SevenNet-0 (machine-learned potential) gives the (110) surface plane of FeRhCoGa (F-43m) (slab thickness = 6.2 Å) a surface energy of 1.79 J/m2.

HISS gives the (11-20) surface of CsLi2BiBr6 (R-3) (10.4 Å film) an electron affinity of 3.57 eV.

optB86b-vdW predicts that the (110) surface plane of NbW3 (Fm-3m) (slab thickness = 9.0 Å) has a calculated band gap of 0.00 eV.

HSE predicts that the (110) surface of Pb2SSe (I41/amd) (8.5 Å film) has a mean distance to the nearest neighbour of 2.757 Å, a distance between the film's outermost nuclei of 6.515 Å and a shortest distance between two atoms of 2.721 Å.

GGA-PBEsol predicts that BaScCuTe3 (P21/m) has a shear modulus (Hill average) of 22.04 GPa, a Young's modulus (Hill average) of 55.85 GPa, a Poisson's ratio (Hill average) of 0.267, a longitudinal speed of sound in a polycrystal of 3.416 km/s, a transverse speed of sound in a polycrystal of 1.926 km/s and an elastic Debye temperature of 207.0 K.

GFN1-xTB (tight binding) predicts that Al4GaNP4 (Imm2) has a volume of 19.7 Å³/atom.

GGA-PBEsol gives the (10-10) surface of Ru2IrO6 (P-3m1) (11.9 Å film) a density of states within about 0.2 eV of the Fermi level of 0.435 states/eV per atom.

GGA-PBEsol gives neutral Sr_Nb in Sr3Nb4O12 (Im-3) (38-atom cell, μi = μi(pure element)) a formation energy of 1.47 eV.

LDA predicts that the (001) surface plane of Rb2MoO2S2 (C2/c) (slab thickness = 4.2 Å) has an electron affinity of 3.05 eV.

MS1 predicts that Ti3Si2 (P4/mbm) has a density of states within about 0.4 eV of the Fermi level of 0.749 states/eV per atom.

GGA-PBEsol gives a neutral Ni-on-Mg antisite in Mg4RhNi (I422) (24-atom cell) a density of states within about 0.4 eV of the Fermi level of 0.586 states/eV per atom.

GGA-PBEsol predicts that the (100) surface plane of NpOSe (P4/nmm) (slab thickness = 9.5 Å) (remark: doubtful) has a calculated band gap of 0.00 eV.

HSE predicts that the (101) surface of Zr5Te4 (I4/m) (14.3 Å film) has a work function of 3.40 eV.

HSE gives Se_Te (site 3 of 5) in Ge7S2Te5 (Cm) (1/15 substitution) a substitution energy of -0.22 eV.

r²SCAN predicts that stannite CuZn2InS4 (I-42m) has a shear modulus (Hill average) of 31.52 GPa, a Young's modulus (Hill average) of 83.15 GPa, an elastic constant C11 of 101.0 GPa, an elastic constant C12 of 63.60 GPa, an elastic constant C13 of 64.40 GPa and an elastic constant C33 of 102.5 GPa.

PET-OMat-S (machine-learned potential) predicts that Rh2Pt3 (I4/mmm) has a volume of 15.0 Å³/atom.

r2SCAN+D3(BJ) predicts that K4AuCuAs2 (C2/m) has a calculated widest gap near the Fermi level of 1.288 eV and a calculated gap between filled and empty levels of 1.288 eV.

HSE gives neutral I_Te in BaTeI (C2/m) (30-atom host supercell) a calculated widest gap near the Fermi level of 1.632 eV and a calculated gap between filled and empty levels of 0.000 eV.

LDA predicts that In5NAs4 (Imm2) has a density of states within about 0.4 eV of the Fermi level of 0.062 states/eV per atom.

HSE predicts that Zn_Ge (next to 4 Ni, 4 Pd and 1 Ti) in TiPdNi2Ge2 (P4mm) (1/8 substitution) has a density of states within about 0.4 eV of the Fermi level of 0.386 states/eV per atom, a spin polarisation near the Fermi level of -1.01 %, a net spin moment of the cell of 6.947 μB and a largest spin moment on one atom of 0.667 μB.

r²SCAN gives the (110) surface plane of CmO2 (Fm-3m) (slab thickness = 9.5 Å) a largest spin moment on one atom of 6.023 μB.

r²SCAN predicts that the (0001) surface plane of VNi3 (P63/mmc) (slab thickness = 8.2 Å) has a work function of 5.04 eV.

MACE-MPA-0 (machine-learned potential) predicts that Sb substituting for Te (4-fold site) in Tl2Te3 (C2/m) (1 in 18) has a substitution energy of 0.08 eV.

PBE0-1/3 gives neutral Mg_i in ordered K0.5Na0.5MgP (P4mm) (24-atom host supercell) a calculated widest gap near the Fermi level of 1.125 eV and a calculated gap between filled and empty levels of 0.875 eV.

HSE gives MoPd3Rh5 (Imm2) (remark: doubtful: it includes the strain energy of another functional's geometry) an energy of mixing from MoPd8 and MoRh8 in the I4/mmm structure of 69.65 meV/atom.

HISS gives the (010) surface plane of ordered Mg0.25Cd0.25Zn0.5Se (Cm) (slab thickness = 10.3 Å) a calculated band gap of 3.15 eV.

LDA gives the (100) surface plane of ZrTaSi (P4/nmm) (slab thickness = 3.8 Å) (remark: doubtful: it includes the strain energy of another functional's geometry) a surface energy of 2.60 J/m2.

HSE12s gives a sheet of CdSn2I6 (C2/m) (2 layers) an ionization potential of 6.18 eV.

r²SCAN gives Mg6RhBi2 (P-62m) a lattice constant a of 8.125 Å, a lattice constant c of 3.583 Å, a density of 5.404 g/cm³, a mean distance to the nearest neighbour of 2.798 Å and a shortest distance between two atoms of 2.620 Å.

AM05 predicts that Lu_Rh in Ti2Rh (I4/mmm) (1/9 substitution) (remark: doubtful: it includes the strain energy of another functional's geometry) has a substitution energy of 3.60 eV.

rMS-RPBEl predicts that the (110) surface of VCrFeSi (F-43m) (4.0 Å film) (remark: doubtful) has a work function of 4.35 eV.

HSE gives Sr3SeTe2 (P-3m1) a lattice constant a of 4.628 Å, a lattice constant c of 11.38 Å, a density of 4.697 g/cm³, a mean distance to the nearest neighbour of 3.256 Å and a mean distance from Te to its 6 nearest neighbours of 3.320 Å.